[DFT-PBEsol] hexagonal SrTiSn3 [P6_3/mmc], vanadium replacing titanium, 1 in 6: substitutional energy = 0.68 eV
[DFT-HSE06] tetragonal KLaFe2O6 [P4/mmm], neutral Vac_La center, 40-atom cell, from the pure elements (remark: doubtful: it includes the strain energy of another functional's geometry): E_form = 14.30 eV
[r2SCAN+D3(BJ)] trigonal HfZrSSe3 [P-3m1], neutral Zr_Hf center, 48-atom cell: computed maximum gap around the Fermi energy = 0.605 eV, computed energy separation between the highest filled and lowest empty states = 0.605 eV
[DFT-r2SCAN] Y3Cu [P4/mmm], (110) surface, 9.8 Å film: mean nearest-neighbour distance = 2.954 Å, slab thickness between the outermost nuclei = 7.290 Å, shortest interatomic distance d_min = 2.814 Å
[WC] rhombohedral ordered Mg0.5Hg0.5S [R-3m], Sb_S center, 1 in 14: computed maximum gap around the Fermi energy = 0.692 eV, computed energy separation between the highest filled and lowest empty states = 0.000 eV
[DFT-r2SCAN] tetragonal Sc4Mn4PbSi3 [I4mm]: isotropic Poisson ratio (VRH) = 0.209, vL (polycrystal) = 5.551 km/s, isotropic aggregate VS = 3.366 km/s, Debye temperature from elastic constants = 419.8 K
[r2SCAN+SOC] hexagonal Rh2Zn4GeSi [P-6m2], neutral Ge_i center, 32-atom cell (remark: doubtful: the average over energy may be far from the value at the Fermi level itself, and can even change the other way): DOS within ~0.4 eV of EF = 0.228 states/eV per atom
[DFT-r2SCAN] monoclinic Ga3Al2P2As3 [Cm]: unit cell dimension a = 13.10 Å, lattice parameter b = 3.951 Å, lattice parameter c = 9.675 Å
[DFT (LDA)] trigonal Sc3Ru2Pt [P-3m1], neutral Ru_Sc center (next to 4 Pt and 4 Ru), 36-atom cell: DOS within ~0.4 eV of EF = 0.499 states/eV per atom
[DFT-r2SCAN] MnFe2Al3, (101)-oriented slab, about 8 Å thick ({310} on the underlying cubic axes) (remark: doubtful): net spin moment = 0.67 Bohr magnetons per atom
[DFT-PBEsol] monoclinic Co3Ni5 [P2/m]: volume = 10.4 Å³ per atom
[DFT-HSE06] orthorhombic AgTlS [Pnma], (010) face, 8.7 Å film: electron affinity = 3.52 eV